Computed values

When an In atom (with a share of the trapped electrons; neighbours O at 2.10, 2.14 and 2.22 Å; nearest metal In at 2.98 Å; 3.08 Å from the defect) at interstitial H (charge -1; as a hydroxyl; nearest metals In at 2.6 Å, In at 2.6 Å, In at 2.6 Å, Ga at 2.7 Å and Zn at 2.9 Å) in amorphous In-Ga-Zn-O (In:Ga:Zn = 5:1:6) is calculated with LAK on r²SCAN geometries (remark: such values missed their lab check, which had only other elements; a learned potential made the glass; it may ionize in a larger cell; metals trap two of the electrons, and in HSE06 such forms are almost never as stable as charge +1; includes a lasting rearrangement of the glass; the sign means little, as η is near 1), the ¹¹⁵In NQCC (C_Q) is 234 MHz and the asymmetry parameter η of the electric field gradient tensor is 0.93.
We ran r²SCAN + one-dimensional multiphonon theory with HSE06 coupling on the Cu_{i} defect in α-aluminium oxide (total spin moment of 1 μB in the 0 charge state and 0 μB in the -1 charge state, with a metastable structure in the -1 charge state) (remark: one charge is never the lowest (negative U); from an extrapolated curve; such values missed their lab check badly, and real capture can be far faster) and found that its direct multiphonon electron capture cross-section at room temperature, charge state 0 is 2.1e-14 cm².
We ran B2GP-PLYP-D3(BJ)//ωB97X-D3(BJ) on the gas-phase ion-pair formation e⁻ + TiH(vinyl)3 → Ti(vinyl)3⁺ + H⁻ + e⁻ (remark: not checked against measurements) and found that its thermodynamic threshold energy at 0 K is 8.04 eV.
When the Cd_{Ge} defect in cristobalite-like germanium(IV) selenide (space group I-42d, No. 122) is calculated with r²SCAN+rVV10, the nearest-neighbour Cd–Se distance, charge state 0 is 2.51 Å, the Cd displacement from the ideal lattice site, charge state 0 is 1.69 Å, the nearest-neighbour Cd–Se distance, charge state -1 is 2.59 Å, the Cd displacement from the ideal lattice site, charge state -1 is 0.11 Å, the nearest-neighbour Cd–Se distance, charge state -2 is 2.63 Å and the Cd displacement from the ideal lattice site, charge state -2 is 0.03 Å.
We ran HSE06 on r²SCAN geometries on an O atom (bonded to 3 In at 2.09 to 2.13 Å) (the higher in coupling of 2 such) in amorphous indium zinc oxide with an atomic In:Zn ratio of 5:1 (quenched sample no. 6, free of defects) (remark: such values missed their lab check; a learned potential made the glass) and found that its ¹⁷O C_Q is 5.87 MHz.
When the ligand transfer F* + AlCl(CH3)2 → CH3* + AlFCl(CH3), which hands CH3 to the added Zr atom (originally bonded to 6 F) on β-ZrF4(100) with one added ZrF4 unit (surface area of 1.54 nm² per cell) is calculated with r²SCAN+rVV10 (remark: not checked against measurements), the E_ads of the reactant prior to reaction (more negative = stronger binding) is -1.65 eV and the net reaction energy including product desorption, relative to the separated reactants, for the lowest-energy surface form found is 0.40 eV.
When the Zn_{Ge} defect in rutile germanium oxide (charge 0, spin 1, about Cs symmetry, nucleus: Ge with 6 O at 1.82 to 1.95 Å, 1.95 Å from the atom with the most spin) is calculated with DD-PBE0 on HSE06 geometries (remark: the isotropic part lacks core polarization), the isotropic hyperfine coupling A_iso of the ⁷³Ge nucleus is 6.59 MHz and the uniaxial part (A∥ − A_iso)/2 of the Ge-73 hyperfine tensor is -0.15 MHz.
We ran ωB97M-V/C-PCM//B3LYP-D4 on OH⁻-mediated Si–Si scission of SiF3-Si(GeH3)3 (a cluster representing SiGe) in aqueous medium (1 M etchant, 3 more waters treated explicitly, associative channel) (remark: this method missed its lab check) and found that its relative Gibbs free energy of TS1 (Si-O bond forming and 2 H transfers, 25 °C, separated reactants set to zero) is 39.7 kJ/mol, its G(first intermediate, adduct) − G(separated reactants) at 25 °C is -78.0 kJ/mol, its ΔG‡(TS2) with respect to the separated reactants for Si–O bond formation at 25 °C is -52.0 kJ/mol, its relative Gibbs energy of the adduct INT2 (25 °C, separated reactants as zero) is -47.4 kJ/mol, its Gibbs free energy of TS3 relative to separated reactants (Si–Si cleavage, 25 °C) is -28.3 kJ/mol and its Gibbs free energy change ΔG from the free reactants to the 3rd intermediate (bond broken, central atom bearing a new group) at 25 °C is -60.1 kJ/mol.
We ran r²SCAN on HSE06 geometries on Hf on La's site next to interstitial H in hexagonal La2O3 (space group P-3m1) (charge -1, spin 1/2, about Cs symmetry, nucleus: La with 7 O at 2.39 to 2.93 Å, with the most spin, mean of 2 alike) (remark: a lower, rearranged state exists; the cell is far too small for this state) and found that its spin density integrated over the atom's Voronoi cell is 0.118 electrons.
When atomic S_ads on the (0001) face of ruthenium metal (Ru) (space group P63/mmc, No. 194) ((01-19) vicinal, no reconstruction, terraces averaging 10.5 Å in width separated by alternating A- and B-type steps, coverage of one S per 8.1 Å of step, S adsorbed in an fcc hollow at the close-packed A-step with a square microfacet, binding to 1 Ru in the edge row and 2 Ru in the terrace) is calculated with DFT-PBEsol (remark: not checked against measurements; on a coarse k-mesh; may be a saddle), the site energy referenced to the most favourable position at the step is 0.53 eV.
We ran DFT (r2SCAN) on an O atom (bonded to 4 Zn; 3.74 Å from the defect) at an O vacancy holding one H (charge +1; as H on metal; the missing O was bonded to 1 Ga and 2 Zn; nearest metals Ga at 1.8 Å, Zn at 2.1 Å, Zn at 2.8 Å, Zn at 3.2 Å and Zn at 3.3 Å) in amorphous In-Ga-Zn-O (In:Ga:Zn = 1:1:4) (remark: not checked against measurements; a learned potential made the glass; without the cell's charged background, about 0.2 eV higher per unit of positive charge; with the core hole its sign may differ) and found that its O 1s BE shift (initial state only) vs. mean O BE of the defect-free film is -0.43 eV and its ΔEB(O 1s, initial state) with respect to the same site in the defect-free cell is 0.04 eV.
When NH2 adsorbed on Ru/Si-terminated CsCl-type RuSi(110) precovered with 14.4 Si per nm² (0.97 nm² cell) is calculated with rev-vdW-DF2 (remark: the surface itself rearranges), the minimum bond length from adsorbed-species nitrogen to surface silicon is 1.73 Å and the internal N-H bond length of the adsorbate is 1.02 Å.
When a free-standing 0.42 nm thick (111) film of OsSi (space group Pm-3m) (5 atomic layers, both faces Si-terminated) is calculated with DFT (r2SCAN) (remark: not checked against measurements), the E − E_bulk per atom (0 K, μ of excess atoms set to that of diamond-cubic Si) is 0.581 eV per atom and the 0 K surface excess energy per nominal area with a diamond-cubic silicon reservoir for off-stoichiometric atoms is 1.55 J/m^2.
When the reaction of the HF2⁻ anion with Si(OH)2F–OSi(OH)3 (model compound for SiO2) that cleaves the Si–O linkage in water (no explicit water beyond the model, etchant concentration 1 mol·L⁻¹, associative mechanism) is calculated with ωB97M-V/SMD//B3LYP-D4 (remark: this method missed its lab check; the change with temperature is unreliable; with so few waters the barrier may be far off), the Gibbs free energy barrier at 80 °C (largest rise from the reactants or any preceding minimum) is 37.6 kJ/mol and the log10(k_Eyring/s⁻¹) per bond at 80 °C with 1 mol/L etchant is 7.3.
We ran CCSD(T)//ωB97X-D3(BJ) on the gas-phase dissociation NiCl2(NHMe2) → NiCl(NHMe2) + Cl (remark: not checked against measurements) and found that its D_0 is 3.32 eV.
We ran r²SCAN on HSE06 geometries on the Os_{Ga} defect in indium gallium zinc oxide (InGaZnO4) (space group P2/m, No. 10) (Ga and Zn ordered in rows, charge 0, spin 3/2, about Cs symmetry, nucleus: Ga with 5 O at 1.84 to 2.24 Å, 3.44 Å from the atom with the most spin, mean of 2 alike) and found that its ⁶⁹Ga quadrupole coupling constant is 15.7 MHz and its spin density integrated over the atom's Voronoi cell is 0.016 electrons.